rev-vdW-DF2 predicts that Ru(EtCp)(dmpd) adsorbed on Ru(10-15) precovered with 5.9 CO per nm² (1.69 nm² cell, dmpd: 2,4-dimethylpentadienyl) has a shortest bond from adsorbate Ru to surface Ru of 2.63 Å, a shortest bond from adsorbate C to surface Ru of 2.13 Å, a shortest bond from adsorbate H to surface Ru of 1.88 Å, a longest C-C bond length within the adsorbate of 1.54 Å, a longest Ru-C bond length within the adsorbate of 2.41 Å and a C-H bond length within the adsorbate of 1.17 Å.